First-principles data

Task: estimate the rev-vdW-DF2 result for BiBa<sub>6</sub>Sb<sub>2</sub>Br<sub>3</sub> (space group C2/m) (remark: doubtful: it includes the strain energy of another functional's geometry).
Answer: alloy formation enthalpy from the R-3m parent compounds Ba<sub>2</sub>SbBr and Ba<sub>2</sub>BiBr 0.434 meV atom⁻¹